Computed values

Formula, Symmetry, Theory, Result
YIrP, No. 194, r²SCAN, imaginary part of the dielectric constant due to interband transitions at 0.5 eV 29; imaginary part of the dielectric constant due to interband transitions at 0.75 eV 23; imaginary part of the dielectric constant due to interband transitions at 1 eV 18; imaginary part of the dielectric constant due to interband transitions at 1.25 eV 17; imaginary part of the dielectric constant due to interband transitions at 1.5 eV 9.6; imaginary part of the dielectric constant due to interband transitions at 2 eV 8.9
Co3NiAl4, P4/mmm, r²SCAN, imaginary part of the dielectric constant due to interband transitions at 0.5 eV 59; imaginary part of the dielectric constant due to interband transitions at 0.75 eV 27; imaginary part of the dielectric constant due to interband transitions at 1 eV 20; imaginary part of the dielectric constant due to interband transitions at 1.25 eV 17; imaginary part of the dielectric constant due to interband transitions at 1.5 eV 14; imaginary part of the dielectric constant due to interband transitions at 2 eV 13
La3Ir2Pt2Ge4, No. 71, r²SCAN, imaginary part of the dielectric constant due to interband transitions at 3 eV 13; imaginary part of the dielectric constant due to interband transitions at 5 eV 9.5
Au5Zn3, No. 123, r²SCAN, imaginary part of the dielectric constant due to interband transitions at 3 eV 6.8; imaginary part of the dielectric constant due to interband transitions at 5 eV 4.3
SrCu2Au3, No. 191, r²SCAN, imaginary part of the dielectric constant due to interband transitions at 3 eV 7.7; imaginary part of the dielectric constant due to interband transitions at 5 eV 3.9
Mg2Ag3Ga3, No. 47, r²SCAN, imaginary part of the dielectric constant due to interband transitions at 3 eV 9.3; imaginary part of the dielectric constant due to interband transitions at 5 eV 2.5
SrCu3Ag2, No. 191, r²SCAN, imaginary part of the dielectric constant due to interband transitions at 3 eV 5.8; imaginary part of the dielectric constant due to interband transitions at 5 eV 3.1
Zn3Ga2, No. 166, r²SCAN, imaginary part of the dielectric constant due to interband transitions at 0.5 eV 196; imaginary part of the dielectric constant due to interband transitions at 0.75 eV 127; imaginary part of the dielectric constant due to interband transitions at 1 eV 79; imaginary part of the dielectric constant due to interband transitions at 1.25 eV 43; imaginary part of the dielectric constant due to interband transitions at 1.5 eV 33; imaginary part of the dielectric constant due to interband transitions at 2 eV 20